First-principles data

crystal  symmetry  functional  remark  result
IrRhZnAl intermetallic  No. 216  r²SCAN  doubtful  D(E) averaged from about 0.4 eV below to about 0.4 eV above EF 0.278 states/eV per atom
InGaBi2 intermetallic  No. 12  PET-MAD-S 1.6 (machine-learned potential)  -  bulk modulus K 37 GPa